Calculated properties

When the ZrO2 model cluster ZrF3-OZr(OH)3 at the second transition state of its zirconium–oxygen bond scission by HF in aqueous medium (3 further explicit waters, etchant at 1 mol/L, a path on which the metal first binds the new group; at this point: Zr-O breaks) is calculated with B3LYP-D4/C-PCM, the distance between the central Zr and the leaving O is 3.216 angstrom and the magnitude of the imaginary vibrational frequency is 102 1/cm.
We ran B2GP-PLYP-D3(BJ)//ωB97X-D3(BJ) on the gas-phase dissociative electron attachment e⁻ + AlH2(OH) → AlH(OH)⁻ + H (remark: not checked against measurements) and found that its thermodynamic energy threshold E_thr at 0 K is 2.56 eV.
We ran DD-RSH-CAM on a Mg interstitial defect in alpha-BeO and found that its nearest-neighbour Mg–O distance, charge state +2 is 1.86 angstrom.
We ran RPBE//r²SCAN+rVV10 on the reaction Be (adatom) + In (top layer) → Be (top layer) + In (adatom) (incorporation of an adatom) on clean InN(11-20) (1.40 nm² cell) (remark: not checked against measurements) and found that its incorporation energy ΔE (exothermic negative) is -2.46 eV.